Simulation summary

formula, symmetry, system, method, result
GeSi3C6, R3m, -, rev-vdW-DF2, cell length a 2.816 Å; unit cell dimension c 44.40 Å; theoretical density 3.740 g/cc; average distance from each atom to its closest neighbor 1.745 Å
ordered Zr0.25Ti0.75Si, #36, -1.5% biaxial strain in the (100) plane, r²SCAN, theoretical energy band gap 0.0 eV